Computed values

Compound & Symmetry & System & Method & Result \\
\hline
V$_{2}$IrB & Cmcm, orthorhombic & - & PBEsol & atomic volume 11.3 Å^3/atom \\
MnRu$_{2}$Se$_{5}$ & P2$_{1}$, monoclinic & - & r2SCAN & atomic volume 19.4 Å^3/atom \\
MgMo$_{2}$O$_{7}$ & C2, monoclinic & - & r2SCAN & computed band gap E$_{g}$ 4.12 eV \\
CoRhBi & I-4m2 & - & r²SCAN+rVV10 & shear elastic modulus 19 GPa; modulus of elasticity 55 GPa \\
Pb$_{2}$ZrO$_{5}$ & P-1, triclinic & - & r²SCAN+rVV10 & net magnetization 0.00 μ_B/atom \\
LiFe$_{5}$O$_{4}$F$_{8}$ & Cmmm, orthorhombic & - & r²SCAN+U & shear elastic modulus 62 GPa; modulus of elasticity 160 GPa \\
VMn6C3 & P63mc & - & r2SCAN & bulk modulus B$_{0}$ 141 GPa \\
La$_{2}$ZrO$_{5}$ & Pbam, orthorhombic & no spin & r2SCAN & atomic volume 13.7 Å^3/atom \\
Mg$_{2}$Cr$_{2}$S$_{5}$ & C2/m, monoclinic & - & r²SCAN+rVV10 & site magnetic moment (max.) 2.77 Bohr magnetons; saturation magnetic polarisation J$_{s}$ 0.00 T; energy advantage of parallel spin alignment over the best alternative arrangement -9 meV per magnetic atom \\
Ti$_{3}$V$_{10}$O$_{16}$ & Pm-3n, cubic & - & r²SCAN+U & atomic volume 10.2 Å^3/atom \\
RaSiF$_{6}$ & F-43m, cubic & - & AFQMC on the volume (with the RPA's size correction) & equilibrium volume V$_{0}$ from auxiliary-field QMC 16.84 Å^3/atom; volume correction ΔV/V from AFQMC -1.3 %; bulk modulus K calculated with AFQMC 33 GPa \\
Li2Mn2GeO5 & Pnma & - & r2SCAN & bulk modulus B$_{0}$ 87 GPa \\
Al$_{2}$B & R-3m, rhombohedral & - & r2SCAN & computed band gap E$_{g}$ 0.00 eV \\
K2CuBi & Cmcm & - & r2SCAN & atomic volume 34.1 Å^3/atom \\
AgScMoO$_{5}$ & Cmce, orthorhombic & - & r2SCAN & D$_{calc}$ 4.01 g/cc; formation energy ΔE$_{cp}$ relative to the most competing phases 21 meV/atom; cohesive energy 5.65 eV atom⁻¹ \\
Ba$_{2}$Mn$_{2}$O$_{5}$ & C2, monoclinic & - & r2SCAN & ΔH$_{f}$ -2.56 eV atom⁻¹ \\
Bi$_{3}$InTe$_{6}$ & C2/m, monoclinic & - & r²SCAN+rVV10 & ΔH$_{f}$ -0.29 eV atom⁻¹ \\
ScHf$_{3}$N$_{5}$ & Cmcm, orthorhombic & - & r²SCAN+rVV10 & net magnetization 0.00 μ_B/atom \\
BaIr$_{2}$O$_{5}$ & Imma, orthorhombic & - & r2SCAN & net magnetization 0.08 μ_B/atom \\
CoC & F-43m, cubic & - & r²SCAN+rVV10 & computed band gap E$_{g}$ 0.00 eV \\
TiIr$_{2}$O$_{6}$ & P2$_{1}$/c, monoclinic & - & r2SCAN & atomic volume 10.5 Å^3/atom \\
Fe2AlSbS5 & P21 & - & r²SCAN+rVV10 & net magnetization 0.00 μ_B/atom \\
MgTi$_{3}$O$_{6}$ & Ia-3, cubic & element: Ti & PBEsol+U+V (U and V by linear response) & energy gap at the PBEsol+U+V level 1.70 eV \\
KFe(HAsO$_{4}$)(H$_{2}$AsO$_{4}$)$_{2}$·H$_{2}$O & Pc, monoclinic & - & r²SCAN+U+rVV10 & computed band gap E$_{g}$ 3.23 eV \\